Simulation summary

compound; symmetry; method; bulk modulus [GPa]
ordered HgSe0.5Te0.5; R3m; DFT-r2SCAN; 44